DFT results

CoGaMn2 in #216
functional: PBEsol+DMFT
maximum PM-phase persistent d-shell moment: 3.249 μB
max. d-shell μ_inst: 3.481 μB

Sc2Ni2Ge in Immm, +1% biaxial strain in the (010) plane
functional: PBEsol+DMFT
maximum PM-phase persistent d-shell moment: 0.028 μB
max. d-shell μ_inst: 0.993 μB
mass enhancement factor: 1.082

AgFeSb in #129
functional: PBEsol+DMFT
maximum PM-phase persistent d-shell moment: 2.191 μB
max. d-shell μ_inst: 2.529 μB

MoGe in P4/nmm
functional: PBEsol+DMFT
maximum PM-phase persistent d-shell moment: 0.052 μB
max. d-shell μ_inst: 1.738 μB
mass enhancement factor: 1.091